We ran PBEsol on Hf6CN5 [C2/m, monoclinic] (uniaxial [100] strain of +0.8%) and found that its density of electronic states g(E) within roughly 0.4 eV on either side of the Fermi level is 0.254 states/eV per atom.
We ran PBE on magnetite (Fe3O4) [Fd-3m] (remark: not the ground state) and found that its density of electronic states g(E) within roughly 0.4 eV on either side of the Fermi level is 0.967 states/eV per atom, its electron spin polarization in an energy window around EF is -31.32 % and its largest atomic spin magnetic moment is 3.877 Bohr magnetons. In experiments on it, the ordered moment is 3.82 μB (for Fe, A site, polarized neutron diffraction).
When W3MoSi8 [C2/m] (+3% biaxial strain in the (001) plane) is calculated with LDA, the density of electronic states g(E) within roughly 0.4 eV on either side of the Fermi level is 0.141 states/eV per atom.
When SnVTe4 [P-3m1, trigonal] is calculated with r2SCAN, the density of electronic states g(E) within roughly 0.4 eV on either side of the Fermi level is 0.689 states/eV per atom, the electron spin polarization in an energy window around EF is 44.40 % and the largest atomic spin magnetic moment is 1.783 Bohr magnetons.
We ran PBE on TiScN2 [P4/mmm, tetragonal] (ordered P4/mmm structure with 22% unlike-atom pairs) and found that its density of electronic states g(E) within roughly 0.4 eV on either side of the Fermi level is 0.281 states/eV per atom.
We ran PBE+D3(BJ) on ordered TiSnS2.5Te1.5 [Pm, monoclinic] and found that its density of electronic states g(E) within roughly 0.4 eV on either side of the Fermi level is 0.370 states/eV per atom.
When B2NAs [Pm, monoclinic] ([001], [010] shear strain component = +3%) is calculated with GFN1-xTB (tight binding), the density of electronic states g(E) within roughly 0.4 eV on either side of the Fermi level is 0.181 states/eV per atom, the strain energy is 3.505 meV per atom and the shear stress is 3.781 GPa.
We ran optB86b-vdW on ReMo3S5Se3 [Pm, monoclinic] (+0.75% isotropic strain within the (001) plane) and found that its density of electronic states g(E) within roughly 0.4 eV on either side of the Fermi level is 0.270 states/eV per atom.
We ran PBEsol on Mo3W2TaC6 [P3m1, trigonal] and found that its density of electronic states g(E) within roughly 0.4 eV on either side of the Fermi level is 0.280 states/eV per atom.
When Nb3WSe7Te [P3m1, trigonal] is calculated with vdW-DF2 (remark: doubtful), the density of electronic states g(E) within roughly 0.4 eV on either side of the Fermi level is 0.607 states/eV per atom.
We ran LDA on V2MnCrO8 [C2/m, monoclinic] (-1% isotropic strain within the (001) plane) (remark: doubtful) and found that its density of electronic states g(E) within roughly 0.4 eV on either side of the Fermi level is 0.337 states/eV per atom.
We ran r2SCAN on ordered Co2Si0.25Ge0.75 [P-6m2, hexagonal] (external pressure of 7.5 GPa) and found that its density of electronic states g(E) within roughly 0.4 eV on either side of the Fermi level is 0.943 states/eV per atom.
When Bi2Al2Pb3BaO12 [I4mm, tetragonal] is calculated with PW91 (remark: doubtful), the density of electronic states g(E) within roughly 0.4 eV on either side of the Fermi level is 0.092 states/eV per atom.
When α-HFeO2 (spin polarisation off) is calculated with r2SCAN+rVV10, the density of electronic states g(E) within roughly 0.4 eV on either side of the Fermi level is 0.634 states/eV per atom.
We ran PBEsol on Sn6Cu2Pd3Co [P-3m1, trigonal] (uniaxial [0001] strain of -2%) (remark: doubtful: the average over energy may be far from the value at the Fermi level itself, and can even change the other way) and found that its density of electronic states g(E) within roughly 0.4 eV on either side of the Fermi level is 0.499 states/eV per atom.
We ran LDA on HfWV2O8 [Cmmm] (spins alternating (010) planes) and found that its density of electronic states g(E) within roughly 0.4 eV on either side of the Fermi level is 0.584 states/eV per atom and its largest atomic spin magnetic moment is 1.498 Bohr magnetons.
We ran PBEsol on Cr4FeMgO8 [Imm2, orthorhombic] (uniaxial [100] strain of -0.75%) (remark: doubtful) and found that its density of electronic states g(E) within roughly 0.4 eV on either side of the Fermi level is 0.232 states/eV per atom and its electron spin polarization in an energy window around EF is -97.71 %.
We ran LDA on InCuI4 [P-3m1, trigonal] and found that its density of electronic states g(E) within roughly 0.4 eV on either side of the Fermi level is 0.721 states/eV per atom.
We ran PBEsol on ordered Cu2Sb0.25As0.75 [Amm2, orthorhombic] (-0.5% isotropic strain within the (010) plane) and found that its density of electronic states g(E) within roughly 0.4 eV on either side of the Fermi level is 0.310 states/eV per atom.
We ran PBE on V3Ti3Al2C4 [P3m1] (+2.25% shear strain between [0001] and [1-100]) and found that its density of electronic states g(E) within roughly 0.4 eV on either side of the Fermi level is 0.445 states/eV per atom, its strain energy is 2.612 meV per atom and its shear stress is 3.139 GPa.
We ran LDA on GaB5N4P2 [Amm2, orthorhombic] and found that its density of electronic states g(E) within roughly 0.4 eV on either side of the Fermi level is 0.155 states/eV per atom.
When Sn2Cu3Ag3 [Pm, monoclinic] (uniaxial [001] strain of -1.6%) is calculated with PBEsol, the density of electronic states g(E) within roughly 0.4 eV on either side of the Fermi level is 0.266 states/eV per atom, the strain energy is 1.064 meV per atom and the uniaxial tensile stress (negative in compression) is -1.224 GPa.
When Hf3Ti3Al6C10 [P-3m1] is calculated with PBEsol, the density of electronic states g(E) within roughly 0.4 eV on either side of the Fermi level is 0.119 states/eV per atom.
When Nb5HfN6 [P-6m2, hexagonal] is calculated with r2SCAN, the density of electronic states g(E) within roughly 0.4 eV on either side of the Fermi level is 0.226 states/eV per atom.
We ran PBEsol on InTh2H4 [I4/mcm, tetragonal] (cell parameters taken from Th2AlH4) and found that its density of electronic states g(E) within roughly 0.4 eV on either side of the Fermi level is 0.275 states/eV per atom, its VRH shear modulus G is 71.90 GPa, its polycrystalline Young's modulus (Hill) is 180.5 GPa, its elastic tensor component C11 is 210.9 GPa, its elastic tensor component C12 is 80.93 GPa and its elastic tensor component C13 is 71.41 GPa.
When AlB5N4As2 [P3m1, trigonal] (cell parameters taken from AlB5N4P2) is calculated with rVV10, the density of electronic states g(E) within roughly 0.4 eV on either side of the Fermi level is 0.297 states/eV per atom.
We ran r2SCAN on orthorhombic molybdenum digermanide (uniaxial [001] strain of +1%) and found that its density of electronic states g(E) within roughly 0.4 eV on either side of the Fermi level is 0.127 states/eV per atom, its strain energy is 1.499 meV per atom and its uniaxial tensile stress (negative in compression) is 3.198 GPa.
When ReMoW2S8 [Pmm2, orthorhombic] is calculated with r2SCAN, the density of electronic states g(E) within roughly 0.4 eV on either side of the Fermi level is 0.222 states/eV per atom.
We ran optB88-vdW on Pt4Au3Ag2Sn3 [P-3m1] and found that its density of electronic states g(E) within roughly 0.4 eV on either side of the Fermi level is 0.399 states/eV per atom.
We ran optB88-vdW on ReMo3S6Se2 [Cm, monoclinic] ([100], [010] shear strain component = +4.5%) and found that its density of electronic states g(E) within roughly 0.4 eV on either side of the Fermi level is 0.282 states/eV per atom.
When VSiC2 [P3m1] is calculated with PBEsol, the density of electronic states g(E) within roughly 0.4 eV on either side of the Fermi level is 0.508 states/eV per atom.
When TaZrAlC3 [C2/m, monoclinic] is calculated with PBEsol, the density of electronic states g(E) within roughly 0.4 eV on either side of the Fermi level is 0.220 states/eV per atom.